According to TASK on r2SCAN+rVV10 geometries, 2H-MoSe2 (P63/mmc) with Fe on 4.17% of the Mo sites (6.7×10²⁰ cm⁻³) (bulk layered crystal, periodic array of neutral dopants, at the undoped r2SCAN+rVV10 lattice, site symmetry mm2, no spin-orbit coupling) (remark: not checked against measurements; another form is close in energy, and other methods may prefer it) has a Fe character of the CBM of 7.8 % and a conduction band edge spin splitting (minority minus majority) of -0.049 eV.